1. bare monoclinic HfO2(-111), surface O atom (bonded to Hf, and to Hf of the adsorbate; 0.4 Å above the adsorbate-free surface's top heavy atom) beside the adsorbed product of the step HfCl3* → HfCl2* + Cl* (earlier: HfCl4 dissociates at its bond to Cl), coverage 0.76 per nm²: r²SCAN+rVV10 (remark: the product may have lower forms) r(O-Hf) 1.99 angstrom, O–Hf bond length to the adsorbate 1.91 angstrom